First-principles data

When the reaction Ru(chd)(CO)3 → Ru(chd)(CO)2* + CO* (Ru(chd)(CO)3 = tricarbonyl(1,3-cyclohexadiene)ruthenium) at a full inhibitor layer of pyridine (bound by pyridine → C5H4N* + ½ H2; 4.5 per nm²) on pristine (100) surface of TiN (10 Pa gas pressure, 1.78 nm² cell) is calculated with transition-state theory on r²SCAN+rVV10 (remark: not checked against measurements; a by-product's leaving isn't counted; a higher saddle may lie on the way; from a constrained structure, not a true saddle; its electronic state is in doubt; the product can fall back, so it assumes a further step that takes 1 s; with estimated vibrations), the common logarithm of the net per-site reaction rate in s⁻¹ at 150 °C, competition from other reactions ignored is -27.8, the common logarithm of the net per-site reaction rate in s⁻¹ at 250 °C, competition from other reactions ignored is -25.4 and the common logarithm of the net per-site reaction rate in s⁻¹ at 350 °C, competition from other reactions ignored is -23.8. We ran transition-state theory on r²SCAN+rVV10 on the reaction Ru(chd)(CO)3 → Ru(chd)(CO)2* + CO (Ru(chd)(CO)3 = tricarbonyl(1,3-cyclohexadiene)ruthenium) on β-Si3N4(0001) surface terminated with 6.0 OH nm⁻² and 6.0 NH nm⁻² (10 Pa gas pressure, 1.50 nm² cell) (remark: this method missed its lab check on sticking probabilities; the slab has a lower form) and found that its common logarithm of the net per-site reaction rate in s⁻¹ at 150 °C, competition from other reactions ignored is -11.8, its common logarithm of the net per-site reaction rate in s⁻¹ at 250 °C, competition from other reactions ignored is -9.7, its common logarithm of the net per-site reaction rate in s⁻¹ at 350 °C, competition from other reactions ignored is -8.3 and its common logarithm of the net per-site reaction rate in s⁻¹ at 450 °C, competition from other reactions ignored is -7.2. When the reaction BuPO3H2 → O2P(OH)Bu* + H* (by O-H scission; BuPO3H2 = butylphosphonic acid) on wurtzite CoO(0001) with 5.7 bridging OH per nm² (a model of cobalt's native oxide) (1.40 nm² cell, gas at 10 Pa) is calculated with transition-state theory on r²SCAN+rVV10 (remark: this method missed its lab check on sticking probabilities; an upper limit; no saddle was found), the common logarithm of the net per-site reaction rate in s⁻¹ at 150 °C, competition from other reactions ignored is 4.3, the common logarithm of the net per-site reaction rate in s⁻¹ at 250 °C, competition from other reactions ignored is 4.3, the common logarithm of the net per-site reaction rate in s⁻¹ at 350 °C, competition from other reactions ignored is 4.3 and the common logarithm of the net per-site reaction rate in s⁻¹ at 450 °C, competition from other reactions ignored is 3.8. When the reaction MoCl5 → MoCl4* + Cl* at a full inhibitor layer of 1,2,4-triazole (bound by triazole → C2H3N3*; 2.6 per nm²) on clean Mo(110) surface (10 Pa gas pressure, 1.54 nm² cell) is calculated with transition-state theory on r²SCAN+rVV10 (remark: not checked against measurements; an upper limit; with estimated vibrations), the common logarithm of the net per-site reaction rate in s⁻¹ at 250 °C, competition from other reactions ignored is 4.1, the common logarithm of the net per-site reaction rate in s⁻¹ at 400 °C, competition from other reactions ignored is 4.1 and the common logarithm of the net per-site reaction rate in s⁻¹ at 550 °C, competition from other reactions ignored is 4.0. When the reaction Ru(dmbd)(CO)3 → C9H9O3Ru* + H* (by C-H scission; Ru(dmbd)(CO)3 = tricarbonyl(2,3-dimethylbutadiene)ruthenium) on clean Pt(111) surface (10 Pa gas pressure, 1.07 nm² cell) is calculated with transition-state theory on rev-vdW-DF2//r²SCAN+rVV10 (remark: this method missed its lab check on sticking probabilities; assumes that the H is carried off; its electronic state is in doubt; the adsorbed molecule has a nearly broken bond; with estimated vibrations), the common logarithm of the net per-site reaction rate in s⁻¹ at 150 °C, competition from other reactions ignored is 4.2, the common logarithm of the net per-site reaction rate in s⁻¹ at 250 °C, competition from other reactions ignored is 4.1, the common logarithm of the net per-site reaction rate in s⁻¹ at 350 °C, competition from other reactions ignored is 4.1 and the common logarithm of the net per-site reaction rate in s⁻¹ at 450 °C, competition from other reactions ignored is 4.1. When the reaction HfCl4 → HfCl3* + Cl* at a full inhibitor layer of ethanethiol (bound by EtSH → C2H5S* + ½ H2; 6.1 per nm²), less one molecule per cell, on bare W(110) (1.48 nm² cell, gas at 10 Pa) is calculated with transition-state theory on r²SCAN+rVV10 (remark: not checked against measurements; from a constrained structure, not a true saddle; the product can fall back, so it assumes a further step that takes 1 s; the top may be a constrained point on the way into the layer; with estimated vibrations), the common logarithm of the net per-site reaction rate in s⁻¹ at 150 °C, competition from other reactions ignored is 1.1, the common logarithm of the net per-site reaction rate in s⁻¹ at 250 °C, competition from other reactions ignored is 0.6 and the common logarithm of the net per-site reaction rate in s⁻¹ at 350 °C, competition from other reactions ignored is -1.3. When the reaction pyridine → C5H5N* (in which the surface's Si-Si bond parts) on H-passivated Si(100)-2×1 with each dimer atom bonded to one H (10 Pa gas pressure, 1.18 nm² cell) is calculated with transition-state theory on optB88-vdW//r²SCAN+rVV10 (remark: r2SCAN+rVV10 missed its lab check on sticking probabilities; the product can fall back, so it assumes a further step that takes 1 s), the common logarithm of the net per-site reaction rate in s⁻¹ at 150 °C, competition from other reactions ignored is -11.8, the common logarithm of the net per-site reaction rate in s⁻¹ at 250 °C, competition from other reactions ignored is -12.1, the common logarithm of the net per-site reaction rate in s⁻¹ at 350 °C, competition from other reactions ignored is -12.3 and the common logarithm of the net per-site reaction rate in s⁻¹ at 450 °C, competition from other reactions ignored is -12.4. We ran transition-state theory on rev-vdW-DF2//r²SCAN+rVV10 on the reaction O-H* + MoO2Cl2 → O-MoO2Cl* + HCl at a full inhibitor layer of butanethiol (bound by BuSH + OH* → C4H9S* + H2O; 3.0 per nm²), less one molecule per cell, on hydroxylated monoclinic ZrO2 (-111) surface with a bridging OH density of 4.5 nm⁻² (10 Pa gas pressure, 1.33 nm² cell) (remark: not checked against measurements; from a constrained structure, not a true saddle; the products lie above the transition state; the separated products may be too high; with estimated vibrations) and found that its common logarithm of the net per-site reaction rate in s⁻¹ at 250 °C, competition from other reactions ignored is 0.9, its common logarithm of the net per-site reaction rate in s⁻¹ at 400 °C, competition from other reactions ignored is 3.3 and its common logarithm of the net per-site reaction rate in s⁻¹ at 550 °C, competition from other reactions ignored is 2.7. We ran transition-state theory on ωB97M-V//r²SCAN+rVV10 on the reaction O-[C4H12NSi]* + HfCl4 → O-HfCl3* + [C4H12NSi]Cl at a full inhibitor layer of bis(dimethylamino)dimethylsilane (bound by SiMe2(NMe2)2 + H* → SiC4H12N* + C2H7N; 1.7 per nm²) on amorphous HfO2 with 6.7 OH/nm² (10 Pa gas pressure, 1.19 nm² cell) (remark: not checked against measurements; an unconfirmed saddle; one patch of a glass that a learned potential made; with estimated vibrations) and found that its common logarithm of the net per-site reaction rate in s⁻¹ at 150 °C, competition from other reactions ignored is -26.5, its common logarithm of the net per-site reaction rate in s⁻¹ at 250 °C, competition from other reactions ignored is -18.9 and its common logarithm of the net per-site reaction rate in s⁻¹ at 350 °C, competition from other reactions ignored is -13.8. When the reaction [C5H9O2]* + MoO2Cl2 → Cl* + [C5H9O2]MoO2Cl* at a full inhibitor layer of pivalic acid (bound by tBuCOOH + OH* → C5H9O2* + H2O; 3.6 per nm²) on amorphous Al2O3 with 7.2 OH/nm² (10 Pa gas pressure, 1.11 nm² cell) is calculated with transition-state theory on r²SCAN+rVV10 (remark: not checked against measurements; a higher saddle may lie on the way; an unconfirmed saddle; one patch of a glass that a learned potential made; the product can fall back, so it assumes a further step that takes 1 s; the slab has a lower form; with estimated vibrations), the common logarithm of the net per-site reaction rate in s⁻¹ at 250 °C, competition from other reactions ignored is -21.5, the common logarithm of the net per-site reaction rate in s⁻¹ at 400 °C, competition from other reactions ignored is -19.7 and the common logarithm of the net per-site reaction rate in s⁻¹ at 550 °C, competition from other reactions ignored is -18.5. When the reaction O-H* + Ru(PhEt)(Et-chd) → O-Ru(PhEt)(Et-chd·H)* (Ru(PhEt)(Et-chd) = (1-ethyl-1,4-cyclohexadiene)(ethylbenzene)ruthenium) at a full inhibitor layer of bis(dimethylamino)dimethylsilane (bound by SiMe2(NMe2)2 + H* → SiC4H12N* + C2H7N; 2.1 per nm²) on amorphous SiO2 with 4.1 OH/nm² (10 Pa gas pressure, 1.45 nm² cell) is calculated with transition-state theory on HSE06-D3(BJ)//r²SCAN+rVV10 (remark: not checked against measurements; a structure isn't fully relaxed; from a constrained structure, not a true saddle; includes a rearrangement of the surface; one patch of a glass that a learned potential made; the final products' energy is unknown; the slab has a lower form; with estimated vibrations), the common logarithm of the net per-site reaction rate in s⁻¹ at 150 °C, competition from other reactions ignored is -42.5, the common logarithm of the net per-site reaction rate in s⁻¹ at 250 °C, competition from other reactions ignored is -34.8 and the common logarithm of the net per-site reaction rate in s⁻¹ at 350 °C, competition from other reactions ignored is -29.6. We ran transition-state theory on HSE06-D3(BJ)//r²SCAN+rVV10 on the reaction O-H* + SiMe3(NMe2) → O-SiMe3* + HNMe2 (SiMe3(NMe2) = (dimethylamino)trimethylsilane) on amorphous MoO3 slab with a surface OH density of 4.1 per nm², modeling the native oxide on molybdenum (10 Pa gas pressure, 1.46 nm² cell) (remark: r2SCAN+rVV10 missed its lab check on sticking probabilities; a lower, reacted state exists; an electron probably moves on adsorption; from a constrained structure, not a true saddle; one patch of a glass that a learned potential made; the adsorbed molecule is an ion; with estimated vibrations) and found that its common logarithm of the net per-site reaction rate in s⁻¹ at 150 °C, competition from other reactions ignored is 0.0, its common logarithm of the net per-site reaction rate in s⁻¹ at 250 °C, competition from other reactions ignored is -0.6, its common logarithm of the net per-site reaction rate in s⁻¹ at 350 °C, competition from other reactions ignored is -0.9 and its common logarithm of the net per-site reaction rate in s⁻¹ at 450 °C, competition from other reactions ignored is -1.2. When the reaction HfCl4 → HfCl3* + Cl* on clean Ru(0001) surface (10 Pa gas pressure, 1.01 nm² cell) is calculated with transition-state theory on r²SCAN+rVV10 (remark: this method missed its lab check on sticking probabilities; the product can fall back, so it assumes a further step that takes 1 s; the saddle may be that of another motion), the common logarithm of the net per-site reaction rate in s⁻¹ at 150 °C, competition from other reactions ignored is 0.2, the common logarithm of the net per-site reaction rate in s⁻¹ at 250 °C, competition from other reactions ignored is 0.2, the common logarithm of the net per-site reaction rate in s⁻¹ at 350 °C, competition from other reactions ignored is 0.2 and the common logarithm of the net per-site reaction rate in s⁻¹ at 450 °C, competition from other reactions ignored is 0.2. We ran transition-state theory on HSE06-D3(BJ)//r²SCAN+rVV10 on the reaction O-H* + Ru(EtCp)2 → O-Ru(EtCp)* + EtCpH (Ru(EtCp)2 = bis(ethylcyclopentadienyl)ruthenium) at a full inhibitor layer of (dimethylamino)trimethylsilane (bound by SiMe3(NMe2) + H* → SiC3H9* + C2H7N; 3.4 per nm²), less one molecule per cell, on amorphous InGaZnO4 with 6.9 OH/nm² (10 Pa gas pressure, 1.16 nm² cell) (remark: not checked against measurements; one patch of a glass that a learned potential made; the slab has a lower form; with estimated vibrations) and found that its common logarithm of the net per-site reaction rate in s⁻¹ at 150 °C, competition from other reactions ignored is -45.2, its common logarithm of the net per-site reaction rate in s⁻¹ at 250 °C, competition from other reactions ignored is -36.9 and its common logarithm of the net per-site reaction rate in s⁻¹ at 350 °C, competition from other reactions ignored is -31.2. We ran transition-state theory on HSE06-D3(BJ)//r²SCAN+rVV10 on the reaction O-H* + Ru(EtCp)2 → O-Ru(EtCp)* + EtCpH (Ru(EtCp)2 = bis(ethylcyclopentadienyl)ruthenium) at a full inhibitor layer of acetic acid (bound by AcOH + OH* → C2H3O2* + H2O; 4.1 per nm²), less one molecule per cell, on amorphous TiO2 with 4.1 OH/nm² (10 Pa gas pressure, 1.46 nm² cell) (remark: not checked against measurements; an unconfirmed saddle; one patch of a glass that a learned potential made; the separated products may be too high; with estimated vibrations) and found that its common logarithm of the net per-site reaction rate in s⁻¹ at 150 °C, competition from other reactions ignored is -15.7, its common logarithm of the net per-site reaction rate in s⁻¹ at 250 °C, competition from other reactions ignored is -13.4 and its common logarithm of the net per-site reaction rate in s⁻¹ at 350 °C, competition from other reactions ignored is -11.2. When the reaction C5HF6O2* + H2 → Hhfac + H* at a full inhibitor layer of hexafluoroacetylacetone (enol) (bound by Hhfac → C5HO2F6* + ½ H2; 2.7 per nm²) on clean Cu(111) surface (10 Pa gas pressure, 1.48 nm² cell) is calculated with transition-state theory on optB88-vdW//r²SCAN+rVV10 (remark: r2SCAN+rVV10 missed its lab check on layers' densities and losses; a lower path may exist), the common logarithm of the net per-site reaction rate in s⁻¹ at 150 °C, competition from other reactions ignored is -4.9, the common logarithm of the net per-site reaction rate in s⁻¹ at 250 °C, competition from other reactions ignored is -3.5, the common logarithm of the net per-site reaction rate in s⁻¹ at 350 °C, competition from other reactions ignored is -2.5 and the common logarithm of the net per-site reaction rate in s⁻¹ at 450 °C, competition from other reactions ignored is -1.8. When the reaction O-H* + WF6 → O-WF5* + HF on Cu2O(100) surface bearing 5.6 bridging OH groups per nm², representing the native oxide of copper (10 Pa gas pressure, 1.43 nm² cell) is calculated with transition-state theory on rev-vdW-DF2//r²SCAN+rVV10 (remark: this method missed its lab check on sticking probabilities), the common logarithm of the net per-site reaction rate in s⁻¹ at 150 °C, competition from other reactions ignored is -1.5, the common logarithm of the net per-site reaction rate in s⁻¹ at 250 °C, competition from other reactions ignored is -1.3, the common logarithm of the net per-site reaction rate in s⁻¹ at 350 °C, competition from other reactions ignored is -1.1 and the common logarithm of the net per-site reaction rate in s⁻¹ at 450 °C, competition from other reactions ignored is -0.9. We ran transition-state theory on optB88-vdW//r²SCAN+rVV10 on the reaction SiMe2(NMe2)2 → C6H17N2Si* + H* (by C-H scission; SiMe2(NMe2)2 = bis(dimethylamino)dimethylsilane) on bare (001) face of TiSi2 in the C54 structure (Strukturbericht notation) (10 Pa gas pressure, 1.57 nm² cell) (remark: r2SCAN+rVV10 missed its lab check on sticking probabilities; assumes that the H is carried off; other bonds change too; the slab has a lower form) and found that its common logarithm of the net per-site reaction rate in s⁻¹ at 150 °C, competition from other reactions ignored is 1.6, its common logarithm of the net per-site reaction rate in s⁻¹ at 250 °C, competition from other reactions ignored is 0.7, its common logarithm of the net per-site reaction rate in s⁻¹ at 350 °C, competition from other reactions ignored is 0.0 and its common logarithm of the net per-site reaction rate in s⁻¹ at 450 °C, competition from other reactions ignored is -0.4. When the reaction RuCp2 → Ru(C5H5)* + C5H5* (RuCp2 = bis(cyclopentadienyl)ruthenium) on native oxide of tungsten, modeled as amorphous WO3 with 4.1 OH per nm² (10 Pa gas pressure, 1.46 nm² cell) is calculated with transition-state theory on r²SCAN+rVV10 (remark: this method missed its lab check on sticking probabilities; an upper limit; from a constrained structure, not a true saddle; one patch of a glass that a learned potential made; the product can fall back, so it assumes a further step that takes 1 s; with estimated vibrations), the common logarithm of the net per-site reaction rate in s⁻¹ at 150 °C, competition from other reactions ignored is -33.6, the common logarithm of the net per-site reaction rate in s⁻¹ at 250 °C, competition from other reactions ignored is -29.6, the common logarithm of the net per-site reaction rate in s⁻¹ at 350 °C, competition from other reactions ignored is -26.9 and the common logarithm of the net per-site reaction rate in s⁻¹ at 450 °C, competition from other reactions ignored is -25.0.